Computed values

Q: What does PET-OMat-S (machine-learned potential) give for TaSi<sub>4</sub>C<sub>5</sub> (space group P3m1, #156)?
A: The shear modulus (Hill average) is 119.7 GPa, the Young's modulus (Hill average) is 299.6 GPa, the elastic constant C11 is 416.6 GPa, the elastic constant C12 is 93.32 GPa, the elastic constant C13 is 82.62 GPa and the elastic constant C33 is 462.1 GPa.

Task: estimate the PET-OMat-S (machine-learned potential) result for WSeO6 (space group P4/mmm).
Answer: shear modulus (Hill average) 111.6 GPa, Young's modulus (Hill average) 266.9 GPa, elastic constant C11 452.1 GPa, elastic constant C12 10.77 GPa, elastic constant C13 -10.36 GPa and elastic constant C33 432.8 GPa

Task: estimate the DFT-r2SCAN result for wurtzite InAs (space group P63mc).
Answer: shear modulus (Hill average) 28.39 GPa, Young's modulus (Hill average) 73.07 GPa, elastic constant C11 98.59 GPa, elastic constant C12 41.78 GPa, elastic constant C13 29.63 GPa and elastic constant C33 115.3 GPa
Measurements on InAs (F-43m) find a shear modulus of 30.5 GPa (isotropic average) and a Young's modulus of 74 GPa.

Q: What does SevenNet-0 (machine-learned potential) give for Na<sub>6</sub>AsBi (space group P-6m2, #187)?
A: The shear modulus (Hill average) is 5.86 GPa, the Young's modulus (Hill average) is 15.77 GPa, the elastic constant C11 is 24.73 GPa, the elastic constant C12 is 17.58 GPa, the elastic constant C13 is 8.99 GPa and the elastic constant C33 is 33.49 GPa.

Q: What does DFT-PBEsol give for alpha-quartz SiO2 (space group P3121)?
A: The shear modulus (Hill average) is 34.87 GPa, the Young's modulus (Hill average) is 80.65 GPa, the energy relative to the P3221 structure is 0.00 meV/atom, the Poisson's ratio (Hill average) is 0.156 and the longitudinal speed of sound in a polycrystal is 5.579 km/s.
In the lab, it shows a shear modulus of 45 GPa (quartz), a Young's modulus of 76 GPa (quartz, single crystal, whisker, tensile along whisker axis), a Poisson's ratio of 0.08 (α-quartz, isotropic average) and a longitudinal speed of sound of 5970 m/s (quartz, mean over crystal orientations).

Q: What does MACE-MPA-0 (machine-learned potential) give for CrFePtNi (space group Pmm2, #25)?
A: The shear modulus (Hill average) is 86.95 GPa, the Young's modulus (Hill average) is 222.6 GPa, the Poisson's ratio (Hill average) is 0.280, the longitudinal speed of sound in a polycrystal is 4.938 km/s, the transverse speed of sound in a polycrystal is 2.729 km/s and the elastic Debye temperature is 386.4 K.

Task: estimate the PET-OMat-S (machine-learned potential) result for NbTaO<sub>4</sub> (space group Cmmm, #65).
Answer: shear modulus (Hill average) 94.65 GPa, Young's modulus (Hill average) 250.0 GPa, Poisson's ratio (Hill average) 0.320, longitudinal speed of sound in a polycrystal 6.827 km/s, transverse speed of sound in a polycrystal 3.509 km/s and elastic Debye temperature 508.8 K

Q: What does PET-OMat-S (machine-learned potential) give for CaFeCoP<sub>2</sub> (space group I-4m2, #119)?
A: The shear modulus (Hill average) is 58.90 GPa, the Young's modulus (Hill average) is 137.5 GPa, the elastic constant C11 is 244.8 GPa, the elastic constant C12 is 66.73 GPa, the elastic constant C13 is 50.58 GPa and the elastic constant C33 is 41.97 GPa.

Task: estimate the PET-MAD-S 1.6 (machine-learned potential) result for WTiSi<sub>2</sub> (space group Pmm2, #25).
Answer: shear modulus (Hill average) 69.90 GPa, Young's modulus (Hill average) 185.4 GPa, Poisson's ratio (Hill average) 0.327, longitudinal speed of sound in a polycrystal 5.738 km/s, transverse speed of sound in a polycrystal 2.911 km/s and elastic Debye temperature 398.5 K

Q: What does rev-vdW-DF2 give for BAs (space group P-6m2)?
A: The shear modulus (Hill average) is 39.21 GPa, the Young's modulus (Hill average) is 96.70 GPa, the elastic constant C11 is 337.6 GPa, the elastic constant C12 is 96.73 GPa and the elastic constant C13 is -0.32 GPa.
When BAs (cubic, F-43m) is measured, the Young's modulus is 388 GPa (single crystal). When BAs (zincblende, F-43m) is measured, the shear modulus is 128 GPa (single crystal, averaged).

Task: estimate the EAM (force field) result for L10 FePd.
Answer: shear modulus (Hill average) 55.50 GPa, Young's modulus (Hill average) 150.6 GPa and energy relative to the P63/mmc structure -45.04 meV/atom

Task: estimate the MACE-MPA-0 (machine-learned potential) result for Zr<sub>6</sub>AlSiC<sub>4</sub> (space group P-6m2, #187).
Answer: shear modulus (Hill average) 114.8 GPa, Young's modulus (Hill average) 282.5 GPa, elastic constant C11 324.5 GPa, elastic constant C12 101.3 GPa, elastic constant C13 100.6 GPa and elastic constant C33 315.6 GPa

Task: estimate the DFT-PBEsol result for stannite Cu<sub>2</sub>ZnGeTe<sub>4</sub>.
Answer: shear modulus (Hill average) 23.98 GPa, Young's modulus (Hill average) 62.98 GPa, elastic constant C11 77.14 GPa, elastic constant C12 44.96 GPa, elastic constant C13 46.15 GPa and elastic constant C33 75.92 GPa

Q: What does GFN1-xTB (tight binding) give for Mo6PbSe4S4 (space group P-1)?
A: The shear modulus (Hill average) is 27.46 GPa and the Young's modulus (Hill average) is 72.30 GPa.

Task: estimate the DFT-PBEsol result for CdZnSe<sub>2</sub> (space group P-4m2, #115).
Answer: shear modulus (Hill average) 20.75 GPa, Young's modulus (Hill average) 55.61 GPa, elastic constant C11 90.67 GPa, elastic constant C12 31.93 GPa and elastic constant C13 49.97 GPa

Q: What does PET-OMat-S (machine-learned potential) give for AlIn<sub>3</sub>P<sub>4</sub> (space group P-43m, #215)?
A: The shear modulus (Hill average) is 33.86 GPa, the Young's modulus (Hill average) is 86.52 GPa, the elastic constant C11 is 94.49 GPa, the elastic constant C12 is 50.02 GPa, the elastic constant C44 is 44.89 GPa and the Poisson's ratio (Hill average) is 0.278.